{"compound": "Fe8Pt", "space_group": "I4/mmm, no. 139", "system": "(301) surface plane", "method": "DFT (r2SCAN)", "surface formation energy [J m-2]": 2.38}
{"compound": "PbY2O2", "space_group": "I4/mmm, no. 139", "system": "(001) surface plane", "method": "DFT (r2SCAN)", "surface formation energy [J m-2]": 1.16}
{"compound": "Sr2ZnS3", "space_group": "Pnma, no. 62", "system": "(001) surface plane", "method": "DFT (r2SCAN)", "surface formation energy [J m-2]": 0.52}
{"compound": "Ru5PtGa6", "space_group": "Immm", "system": "(001) surface", "method": "RPBE", "surface formation energy [J m-2]": 1.43}